Simulation summary

RhZnP (111) (space group Pnma, no. 62)
functional: r2SCAN
workfunction: 4.8 eV

Pr3Sm2Ge3 (10-11) (space group P63/mcm, no. 193)
functional: r2SCAN
workfunction: 3.0 eV

La3CSb (space group Pnma), (103) surface
functional: r2SCAN
workfunction: 2.8 eV

Ta3Be2Si (100) (space group Fddd, no. 70)
functional: r2SCAN
workfunction: 4.7 eV

TbNi2P (211) (space group Pnma, no. 62), spin-unpolarized
functional: r2SCAN
workfunction: 3.4 eV

RhIrP (111) (space group P4/nmm, no. 129)
functional: r2SCAN
workfunction: 5.0 eV

L12 YPd3 (221)
functional: r2SCAN
workfunction: 3.9 eV

Pd2AlO6 (001) (space group P2/m, no. 10)
functional: r2SCAN
workfunction: 7.2 eV

Pt4Si (space group Cmmm), (111) surface
functional: LDA
workfunction: 5.5 eV

PtGeAs (space group P213), (100) surface
functional: r2SCAN
workfunction: 4.8 eV

Ti3W2N6 (0001) (space group R-3m, no. 166)
functional: r2SCAN
workfunction: 7.0 eV

Ti3AlGeSi4 (110) (space group I41/amd, no. 141)
functional: r2SCAN
workfunction: 4.2 eV

PtRhSbTe3 (10-2) (space group P21, no. 4)
functional: r2SCAN+rVV10
workfunction: 4.8 eV

ZrFe3 (01-12) (space group R-3m, no. 166)
functional: r2SCAN
workfunction: 3.9 eV

Fe4Co (space group I4/mmm), (118) surface
functional: r2SCAN
workfunction: 4.0 eV

Ta2NbW5Os (60-1) (space group C2/m, no. 12)
functional: r2SCAN
workfunction: 4.5 eV

Zr3As (041) (space group Cmcm, no. 63)
functional: r2SCAN
workfunction: 3.4 eV

HfMo2 (space group Fd-3m), (211) surface
functional: r2SCAN
workfunction: 3.9 eV

FeNiP (space group P4/nmm), (101) surface
functional: r2SCAN
workfunction: 4.7 eV

HfTa2N4 (130) (space group Cmcm, no. 63)
functional: r2SCAN
workfunction: 2.9 eV

LaSi2 (11-22) (space group P6/mmm, no. 191)
functional: r2SCAN+rVV10
workfunction: 3.6 eV

SrNb2Se4 (010) (space group Pbcm, no. 57)
functional: r2SCAN+rVV10
workfunction: 1.6 eV

tetragonal Mo5Si3 (space group I4/mcm), (411) surface
functional: r2SCAN
workfunction: 4.3 eV

Re3B4 (space group P63/mmc), (10-10) surface
functional: r2SCAN
workfunction: 4.9 eV

Ru2ZnSn (331) (space group Fm-3m, no. 225)
functional: r2SCAN+rVV10
workfunction: 4.6 eV

Mn3ZnB4 (001) (space group Pmmm, no. 47)
functional: PBEsol
workfunction: 4.2 eV

TiSb2 (051) (space group Pnnm, no. 58)
functional: r2SCAN+rVV10
workfunction: 4.6 eV

ZrSn2 (10-10) (space group P6222, no. 180)
functional: r2SCAN
workfunction: 3.9 eV

LaCo3Pt2 (11-21) (space group P6/mmm, no. 191)
functional: r2SCAN
workfunction: 3.7 eV

Ir3Sb3Te8 (010) (space group Cmcm, no. 63)
functional: r2SCAN
workfunction: 4.9 eV

Mo2IrPt (space group Pmma), (100) surface
functional: r2SCAN
workfunction: 5.0 eV

Pt5In3 (110) (space group Cmmm, no. 65)
functional: r2SCAN
workfunction: 4.7 eV